{"compound": "fluorite-type SnO2", "space_group": "Fm-3m", "method": "MACE-MPA-0 (machine-learned potential)", "energy difference ΔE vs. the rutile-type polymorph [meV atom⁻¹]": 216.8}
{"compound": "GeO2", "space_group": "Fm-3m", "method": "GGA-PBEsol", "energy difference ΔE vs. the rutile-type polymorph [meV atom⁻¹]": 662.5}
{"compound": "β-cristobalite SiO2", "space_group": "I-42d", "method": "PW91", "remark": "doubtful: it includes the strain energy of another functional's geometry", "energy difference ΔE vs. the rutile-type polymorph [meV atom⁻¹]": -197.6}